DFT results

Calculations on SiO adsorbed on Si-terminated t-MoSi2(112) with rev-vdW-DF2 (remark: the surface itself rearranges) yield an adsorption zero-point energy difference, adsorbed minus free state of 0.04 eV, a total net Bader charge summed over the adsorbate atoms of -0.86 e, a change in work function due to adsorption of one adsorbate per 1.24 nm² of 0.19 eV and a wavenumber of the stiffest harmonic adsorbate mode of 620 cm⁻¹.